With transition-state theory on r2SCAN+rVV10, we obtain for the reaction O-[C3H9Si]* + MoCl5 → O-MoCl4* + [C3H9Si]Cl at a full inhibitor layer of (dimethylamino)trimethylsilane (bound by SiMe3(NMe2) + H* → SiC3H9* + C2H7N; 0.7 per nm²) on methylated amorphous SiO2 (a model of SiOCH), with 2.8 Si-CH3 and 1.4 OH per nm² (1.45 nm² cell, gas at 10 Pa) (remark: not checked against measurements; one patch of a glass that a learned potential made; the slab may have a lower form; with estimated vibrations) an Arrhenius parameter Ea for the rate constant from the adsorbed state at 400 °C of 1.81 eV, a log10(ν / s⁻¹) of the reaction out of the adsorbed state at 400 °C of 11.8, a log k (base 10, k in s⁻¹) for the surface reaction from the adsorbed state at 400 °C of -1.8, a log10 kr (reverse reaction, kr in s⁻¹) at 400 °C of -1.8 and a lg of the reactive collision probability at the surface at 400 °C of -15.3.
With transition-state theory on HSE06-D3(BJ)//r2SCAN+rVV10, we obtain for the reaction Ru(tmm)(CO)3 → Ru(tmm)(CO)2* + CO (Ru(tmm)(CO)3 = tricarbonyl(trimethylenemethane)ruthenium) at a full inhibitor layer of hexafluoroacetylacetone (enol) (bound by Hhfac + NH2* → C5HO2F6* + NH3; 1.7 per nm²), less one molecule per cell, on amorphous Si3N4 film surface with NH2 and NH site densities of 4.3 and 4.3 nm⁻², respectively (in-plane cell area 1.16 nm², pressure of the gas 10 Pa) (remark: not checked against measurements; an unconfirmed saddle; its edge-sharing tetrahedra may be unusually reactive; one patch of a glass that a learned potential made; the slab has a lower form; with estimated vibrations) an Arrhenius parameter Ea for the rate constant from the adsorbed state at 250 °C of 1.89 eV, a log k (base 10, k in s⁻¹) for the surface reaction from the adsorbed state at 250 °C of -4.8, a log10 kr (reverse reaction, kr in s⁻¹) at 250 °C of 5.4 and a lg of the reactive collision probability at the surface at 250 °C of -15.5.